Computed values

θ-CuAl2 with Cl substituted on Cu sites at the (101)[010] symmetric tilt grain boundary, on a Cu site at a distance of 1.8 Å from the grain boundary plane, 1 solute atom per 0.92 nm² of boundary
functional: DFT (r2SCAN)
remark: not checked against measurements; a lower structure of the clean boundary exists; the solute relaxes over 1 Å off that site
segregation energy from a substitutional site in bulk CuAl2 (negative if bound): -0.84 eV

S substituting for Cu at the coincidence interface of Al-terminated θ-CuAl2(001) with O-terminated α-quartz SiO2(0001), substituting for Cu 1.2 Å from the interface plane, one solute atom per 1.08 nm², matched at 3:5 surface cells, rotated by 15°, SiO2 strained by 3.5% and -0.4%
functional: DFT (r2SCAN)
remark: not checked against measurements; an idealized interface, with no sites tried inside the SiO2; the partner has distorted; the solute relaxes over 1 Å off that site
segregation energy from a substitutional site in bulk CuAl2 (negative if bound): -2.01 eV

S substituting for Cu at the metastable form of the coincidence interface of Al-terminated θ-CuAl2(001) with Ta-terminated WC-type TaN(0001), substituting for Cu 2.3 Å from the interface plane, one solute atom per 1.08 nm², matched at 3:15 surface cells, rotated by 15°, TaN strained by 0.1% and -3.7%
functional: DFT (r2SCAN)
remark: not checked against measurements; an idealized interface, with no sites tried inside the TaN; the clean interface may be only metastable; the solute relaxes over 1 Å off that site
segregation energy from a substitutional site in bulk CuAl2 (negative if bound): -1.15 eV

Cu substituting for Al at the coincidence interface of Al-terminated θ-CuAl2(001) with Ti(0001), substituting for Al 1.1 Å from the interface plane, one antisite atom per 1.08 nm², matched at 3:15 surface cells, rotated by 15°, Ti strained by 0.1% and -3.6%
functional: DFT (r2SCAN)
remark: not checked against measurements; an idealized interface, with no sites tried inside the Ti; the partner has distorted; may not be fully relaxed; the host has moments that may be an artifact; the interface was relaxed in a higher electronic state
segregation energy from a substitutional site in bulk CuAl2 (negative if bound): -0.43 eV